Within DFT (r2SCAN), BaAgAuIn in No. 160 is found to have a ρλ product along the least favorable axis of 58.2 ×10⁻¹⁶ Ω m².
LaIrF6 in P-31c was studied in DFT (r2SCAN), where its average QTAIM charge of La equals 2.41 e, its average QTAIM charge of Ir equals 1.77 e and its average QTAIM charge of F equals -0.70 e.
Within DFT (r2SCAN), Sr2Mg6Ge3 in No. 189 is found to have a Ge quadrupolar coupling magnitude of 20.8 MHz and a highest nuclear quadrupole resonance frequency of germanium of 3.31 MHz.
Ba2CuIr3O12 in No. 2 was studied in r2SCAN+U, where its D(E_F) equals 0.31 per eV per atom.
Within r2SCAN+rVV10, Sr3InO in C2/m is found to have an O quadrupolar coupling magnitude of 1.11 MHz and a highest nuclear quadrupole resonance frequency of oxygen of 0.312 MHz.
Within r2SCAN+U+rVV10, Ag2MnBr6 in No. 58 is found to have a J_s of 0.15 T and a spin polarisation at the Fermi level of 70 %.
Within DFT (r2SCAN), MoPd5 in No. 189 is found to have a stiffness matrix element C11 of 310 GPa, a stiffness matrix element C12 of 176 GPa, a stiffness matrix element C13 of 147 GPa, a stiffness matrix element C33 of 371 GPa and a stiffness matrix element C44 of 32.1 GPa.
Within hybrid DFT (HSE06), Ag3MnBr6Cl2 in No. 12 is found to have a maximum absolute local magnetic moment on Mn (atomic-sphere integration) of 4.50 Bohr magnetons, a maximum absolute local magnetic moment on Ag (atomic-sphere integration) of 0.30 Bohr magnetons, a maximum absolute local magnetic moment on Br (atomic-sphere integration) of 0.24 Bohr magnetons and a maximum absolute local magnetic moment on Cl (atomic-sphere integration) of 0.12 Bohr magnetons.
Within DFT (r2SCAN), V6FeGe in No. 200 is found to have a log-log slope of magnetic moment versus volume of 4.47 and a bulk modulus of 186 GPa.
Within DFT (r2SCAN), HfTi2Fe4As4 in No. 6 is found to have an occupation n_4s per As atom of 1.6, a centroid of the occupied As 4s PDOS (E_F = 0) of -12.28 eV, an occupation n_4p per As atom of 3.9 and a centroid of the occupied As 4p PDOS (E_F = 0) of -4.41 eV.
Within r2SCAN+U, CuCo2(PO4)2 in P-1 is found to have a dE_g/dP of 6.2 meV/GPa, a calculated band-gap deformation potential dE_g/d ln V of -0.56 eV, a calculated volume deformation potential of the minimum direct band gap of -0.56 eV, a log-log slope of magnetic moment versus volume of 0.05 and a bulk modulus of 90.3 GPa.
Y3Zn2In4 in C2/m was studied in DFT (r2SCAN), where its occupation n_4d per Y atom equals 2.3, its centroid of the occupied Y 4d PDOS (E_F = 0) equals -1.93 eV, its occupation n_3d per Zn atom equals 9.9, its centroid of the occupied Zn 3d PDOS (E_F = 0) equals -7.54 eV, its occupation n_5s per In atom equals 1.1 and its centroid of the occupied In 5s PDOS (E_F = 0) equals -6.22 eV.
Within DFT (r2SCAN), NiPt12Ga3 in P4/mmm is found to have an occupation n_4p per Ga atom of 2.1 and a centroid of the occupied Ga 4p PDOS (E_F = 0) of -5.05 eV.
Zr3Bi2Sb in No. 63 was studied in r2SCAN+rVV10, where its R at λ = 450 nm equals 46 %, its R at λ = 550 nm equals 50 %, its R at λ = 633 nm equals 50 % and its R at λ = 650 nm equals 50 %.
Within DFT (r2SCAN), SrCa2Pd6PtB2 in No. 166 is found to have a first-neighbor distance r(Pd–B) of 2.15 Å, a first-neighbor distance r(Pd–Pt) of 2.82 Å, a first-neighbor distance r(Sr–Pd) of 3.14 Å and a first-neighbor distance r(Ca–Pd) of 3.21 Å.
Within r2SCAN+rVV10, CuScSnTe3 in P21/m is found to have an electron m* at 3° relative to the c axis of 0.15 m_0, an electron effective mass m_e* along the b direction of 0.61 m_0 and a m_n* at 3° to the bc-plane normal of 1.9 m_0.